Simulation summary

## amorphous InGaZnO4, O atom (bonded to 1 In, 1 Ga and 2 Zn; 3.13 Å from the defect) at an O vacancy holding two H (charge +2; as one H on metal and a hydroxyl; the missing O was bonded to 1 In, 1 Ga and 1 Zn; nearest metals Ga at 1.8 Å, In at 2.4 Å, Zn at 2.5 Å, Zn at 3.0 Å and Ga at 3.6 Å)
LAK on r2SCAN geometries results
remark: such values missed their lab check; a learned potential made the glass
NQCC C_Q for ¹⁷O: 3.56 MHz